First-principles data

- RbNiUTe3 (P21/m): r2SCAN+rVV10 electric field gradient V_zz at Rb -2.14 ×10²¹ V/m², electric field gradient asymmetry η at the rubidium nucleus 0.32, Rb quadrupolar coupling constant C_Q (absolute value) 6.91 MHz, highest pure quadrupole resonance frequency of rubidium 3.51 MHz, electric field gradient V_zz at Ni -6.64 ×10²¹ V/m², electric field gradient asymmetry η at the nickel nucleus 0.82
- TiCrC2 (P63/mmc): r2SCAN electric field gradient V_zz at Ti 0.84 ×10²¹ V/m², electric field gradient asymmetry η at the titanium nucleus 0.10, Ti quadrupolar coupling constant C_Q (absolute value) 5.03 MHz, highest pure quadrupole resonance frequency of titanium 1.08 MHz, electric field gradient V_zz at Cr -3.13 ×10²¹ V/m², electric field gradient asymmetry η at the chromium nucleus 0.26
- LaMgInBi3 (P21/m): r2SCAN+rVV10 electric field gradient V_zz at La 4.91 ×10²¹ V/m², electric field gradient asymmetry η at the lanthanum nucleus 0.84, La quadrupolar coupling constant C_Q (absolute value) 24.5 MHz, highest pure quadrupole resonance frequency of lanthanum 4.85 MHz, electric field gradient V_zz at Mg -0.68 ×10²¹ V/m², electric field gradient asymmetry η at the magnesium nucleus 0.15
- Pd2Pt9In (P4/mmm): r2SCAN electric field gradient V_zz at Pd -1.62 ×10²¹ V/m², electric field gradient asymmetry η at the palladium nucleus 0.00, Pd quadrupolar coupling constant C_Q (absolute value) 25.9 MHz, highest pure quadrupole resonance frequency of palladium 7.77 MHz, electric field gradient V_zz at In -0.81 ×10²¹ V/m², electric field gradient asymmetry η at the indium nucleus 0.00